First-principles data

At the r²SCAN level, rhombohedral Sc₂PO in R3̄m shows a states at the Fermi level per eV per atom of its element (Sc 3d) of 0.58, a states at the Fermi level per eV per atom of its element (P 3p) of 0.081 and a states at the Fermi level per eV per atom of its element (O 2p) of 0.069.

According to r²SCAN, hexagonal Nb₆NiSn₂ in P6̄2m has a states at the Fermi level per eV per atom of its element (Nb 4d) of 0.72, a states at the Fermi level per eV per atom of its element (Ni 3d) of 0.56, a states at the Fermi level per eV per atom of its element (Sn 5s) of 0.015 and a states at the Fermi level per eV per atom of its element (Sn 5p) of 0.086.

At the r²SCAN level, tetragonal Zn₈In in I4/mmm shows a states at the Fermi level per eV per atom of its element (Zn 3d) of 0.008, a states at the Fermi level per eV per atom of its element (In 5s) of 0.081 and a states at the Fermi level per eV per atom of its element (In 5p) of 0.36.

According to r2SCAN+rVV10, rhombohedral BaIn₃Bi₃ in R3̄ has a states at the Fermi level per eV per atom of its element (Ba 5d) of 0.18, a states at the Fermi level per eV per atom of its element (In 5s) of 0.15, a states at the Fermi level per eV per atom of its element (In 5p) of 0.17, a states at the Fermi level per eV per atom of its element (Bi 6s) of 0.023 and a states at the Fermi level per eV per atom of its element (Bi 6p) of 0.20.

According to r²SCAN, Ag2PO4 in Fddd has a states at the Fermi level per eV per atom of its element (Ag 4d) of 0.47, a states at the Fermi level per eV per atom of its element (P 3p) of 0.010 and a states at the Fermi level per eV per atom of its element (O 2p) of 0.19.

According to r²SCAN, monoclinic Mg₄PtAg in C2/m has a states at the Fermi level per eV per atom of its element (Pt 5d) of 0.16 and a states at the Fermi level per eV per atom of its element (Ag 4d) of 0.024.

At the r²SCAN level, orthorhombic VRu₂Ir in Amm2 shows a states at the Fermi level per eV per atom of its element (V 3d) of 1.02, a states at the Fermi level per eV per atom of its element (Ru 4d) of 0.93 and a states at the Fermi level per eV per atom of its element (Ir 5d) of 0.56.

According to r²SCAN, orthorhombic Ti₃Ta₂Rh in Cmmm has a states at the Fermi level per eV per atom of its element (Ti 3d) of 1.06, a states at the Fermi level per eV per atom of its element (Ta 5d) of 1.01 and a states at the Fermi level per eV per atom of its element (Rh 4d) of 0.25.

At the r²SCAN level, rhombohedral YCoNi₂ in R3̄m shows a states at the Fermi level per eV per atom of its element (Y 4d) of 0.54, a states at the Fermi level per eV per atom of its element (Co 3d) of 1.28 and a states at the Fermi level per eV per atom of its element (Ni 3d) of 0.55.

At the r²SCAN level, cubic Ba₄O₃F in Pm3̄m shows a states at the Fermi level per eV per atom of its element (Ba 5d) of 0.44, a states at the Fermi level per eV per atom of its element (O 2p) of 0.020 and a states at the Fermi level per eV per atom of its element (F 2p) of 0.009.

At the r²SCAN level, SrPt3Ge2 in P6/mmm shows a states at the Fermi level per eV per atom of its element (Sr 4d) of 0.46, a states at the Fermi level per eV per atom of its element (Pt 5d) of 0.61, a states at the Fermi level per eV per atom of its element (Ge 4s) of 0.096 and a states at the Fermi level per eV per atom of its element (Ge 4p) of 0.49.

According to r2SCAN+U+rVV10, KCu4Cl7 in Pmn21 has a states at the Fermi level per eV per atom of its element (Cu 3d) of 0.27 and a states at the Fermi level per eV per atom of its element (Cl 3p) of 0.089.